[HSEsol] Nb4B2SnAs in P-6m2, Ta substituting for Nb (site 1 of 2), 1 in 16: density of states within about 0.4 eV of the Fermi level = 0.275 states/eV per atom
[optB88-vdW] MgLa12In3 in P4/mmm, lanthanum-site hafnium (Hf_La) (site 2 of 5), 4.17% Hf (remark: doubtful: the cells may differ in a second way, such as a distortion that only some of them made, so their differences needn't come from the stated change): density of states within about 0.4 eV of the Fermi level = 1.289 states/eV per atom